Calculated properties

r2SCAN gives the (110) surface plane of AlSb (aluminum antimonide) (space group F-43m, no. 216) (8.8 Å film) a surface formation energy of 0.65 J/m^2.

PBEsol predicts that the (010) surface plane of WMo (space group Cmme, no. 67) (6.7 Å film) has a surface formation energy of 3.38 J/m^2.

PBE+D3 predicts that the (100) surface plane of LaCuSb<sub>2</sub> (space group P4/nmm, no. 129) (6.5 Å film) has a DOS within ~0.2 eV of E<sub>F</sub> of 0.462 states/eV per atom.

PBEsol predicts that the (001) surface plane of HfZr<sub>4</sub>N<sub>5</sub> (space group I4/m, no. 87) (6.8 Å film) (remark: doubtful) has a DOS within ~0.2 eV of E<sub>F</sub> of 0.315 states/eV per atom.